First-principles data

With linear response in r²SCAN, we obtain for Ti4Al2ON [P-3m1] an electron-phonon coupling λ of 0.46.
Calculations on GaVO4 [Cmcm] with HSE06 yield a calculated band gap of 4.88 eV.